Crystal & Symmetry & Case & Method & Cutoff frequency for 50% of the phonon heat transport [cm-1] & Cutoff frequency for 90% of the phonon heat transport [cm-1] \\
\hline
AgCuF6 & R-3, no. 148 & at 600 kelvin & DFT-r2SCAN & 61 & 182 \\
cubic ZnTe & - & at 300 kelvin & r²SCAN+rVV10 & 33 & 75 \\
La2B4O9 & P-1 & at 600 K & DFT-r2SCAN & 64 & 244 \\
MgMn2Te4 & Fd-3m, no. 227 & at 300 kelvin & r²SCAN+rVV10 & 31 & 73 \\